SrInAlGe2 [P3m1] by PET-MAD-S 1.6 (machine-learned potential) => cell volume per atom 25.1 Å³/atom
V3Mo3Si2 [R32], Sb atom occupying a Si lattice site (Sb_Si), 1-in-8 replacement by HSE => substitution energy E_sub 1.54 eV
HfCo4As2 [P42/mnm], (100) facet, slab thickness = 7.0 Å by HSE (remark: doubtful: it includes the strain energy of another functional's geometry) => E_surf 1.43 J/m2
NbIrCu4 [F-43m], neutral Ir vacancy (V_Ir), periodic cell with 24 atoms by r²SCAN => mean outward displacement of first-shell atoms from the defect site 0.005 Å, maximum host-atom displacement 0.077 Å
ScGeSbSe4 [R3m], neutral Se vacancy (next to 3 Sc), 28-atom cell, from the pure elements by r2SCAN+rVV10 => ΔE_f 4.14 eV
LiMnO2 [Fddd], Ag substituting for Li, 1 in 8 by r²SCAN => net spin magnetisation per cell 0.000 Bohr magnetons, maximum local spin moment 3.419 Bohr magnetons
SrAg8Ga4 [P-1], In substituting for Ag (10-fold site), 1 in 16 by OFR2 => density of electronic states g(E) within roughly 0.4 eV on either side of the Fermi level 0.304 states/eV per atom
MgLaIrGe2 [I-4m2] by BEEF-vdW => density of electronic states g(E) within roughly 0.2 eV on either side of the Fermi level 0.482 states/eV per atom
YFeGe [I4/mmm] by SevenNet-l3i5 (machine-learned potential) => cell volume per atom 17.9 Å³/atom
Ag2CuInS4 [I-4], (100) facet, slab thickness = 14.0 Å by HSE => calculated VBM–CBM gap 0.00 eV
Ca3Mg2In2 [Immm], (100) facet, slab thickness = 9.3 Å by HSE12s => work function 2.79 eV
Cd5Zn3SSe7 [R3m], neutral Se vacancy (V_Se) (site 2 of 7), 48-atom host supercell, chemical potentials taken from the elemental phases by SevenNet-0 (machine-learned potential) => ΔE_f 2.38 eV
Sn14SiC [I-42m] by LDA => density of electronic states g(E) within roughly 0.4 eV on either side of the Fermi level 0.202 states/eV per atom
AuCu4 [I4/m] by LDA (remark: doubtful: it includes the strain energy of another functional's geometry) => formation enthalpy 0.01 eV/atom
CsCuC2 [P42/mmc], P atom occupying a C lattice site (P_C), 1-in-16 replacement by DD-RSH-CAM => calculated largest E_g near the Fermi energy 2.055 eV, calculated HOMO-LUMO energy gap ΔE_HL 1.942 eV, net spin magnetisation per cell 1 Bohr magnetons, maximum local spin moment 0.308 Bohr magnetons
Pt2Cu [P3m1], neutral Cu vacancy (V_Cu) (next to 5 Cu and 7 Pt), 36-atom supercell, Pt-rich conditions by r²SCAN => ΔE_f 0.79 eV